Computed values

CuAg3I4 (space group P-43m) / GGA-PBEsol (remark: doubtful) / one-third of the trace of the high-frequency dielectric tensor 5.924 / direction-averaged n(0) 2.434
LuOCl (space group #129) / GGA-PBE / one-third of the trace of the high-frequency dielectric tensor 3.675 / direction-averaged n(0) 1.917 / birefringence (ne − no) -0.222
YGaO3 (space group #167) / GGA-PBE / one-third of the trace of the high-frequency dielectric tensor 4.635 / direction-averaged n(0) 2.153 / birefringence (ne − no) -0.082
CsAgCl2 (space group P4/nmm) / GGA-PBEsol / one-third of the trace of the high-frequency dielectric tensor 3.352 / direction-averaged n(0) 1.831 / birefringence (ne − no) -0.050
KTl2Li3I3Br3 (space group #8) / GGA-PBEsol / one-third of the trace of the high-frequency dielectric tensor 4.517 / direction-averaged n(0) 2.125
InGaSTe (space group #5) / GGA-PBE (remark: doubtful) / one-third of the trace of the high-frequency dielectric tensor 10.51 / direction-averaged n(0) 3.242
TiGeO4 (space group #65) / GGA-PBEsol (remark: doubtful) / one-third of the trace of the high-frequency dielectric tensor 5.975
YScInN3 (space group #107) / GGA-PBE (remark: doubtful) / one-third of the trace of the high-frequency dielectric tensor 10.66 / direction-averaged n(0) 3.265
HfO2 (space group #137) / GGA-PBE / one-third of the trace of the high-frequency dielectric tensor 5.024 / direction-averaged n(0) 2.241 / birefringence (ne − no) -0.121 [measured: HfO2 (phase not stated): electronic permittivity 4 (refractive index squared), refractive index 1.95 (infrared)]
AlGaB2P4 (space group #111) / GGA-PBEsol (remark: doubtful) / one-third of the trace of the high-frequency dielectric tensor 11.00
InGaAl2S6 (space group #146) / GGA-PBEsol / one-third of the trace of the high-frequency dielectric tensor 8.618 / direction-averaged n(0) 2.936
TiGeSi2O8 (space group #5) / GGA-PBEsol / one-third of the trace of the high-frequency dielectric tensor 2.653 / direction-averaged n(0) 1.629